Compound, Space group, Case, Method, Average volume per atom [Å³ per atom]
Zn3Cd2S2Se3, Imm2, +1.5% equibiaxial strain in (001), CHGNet 0.3.0+D3(BJ) (machine-learned potential), 24